With PET-MAD-S 1.6+D3(BJ) (machine-learned potential), we obtain for a nanosheet of ordered Sn0.5Ge0.5SSe in Pm, No. 6 (3-layer slab) a cleavage energy Ecl of 0.37 J m⁻².
With PBE+D3(BJ), we obtain for a nanosheet of indium(II) telluride in P-6m2, No. 187 (2-layer slab) a cleavage energy Ecl of 0.31 J m⁻².
Calculations on a nanosheet of PbCdTe2 in R3m, No. 160 (layer number N = 1) with PBE+D3(BJ) yield a cleavage energy Ecl of 0.34 J m⁻².
With MACE-MPA-0+D3(BJ) (machine-learned potential), we obtain for a nanosheet of α-titanium nitride bromide (layer number N = 1) a cleavage energy Ecl of 0.26 J m⁻².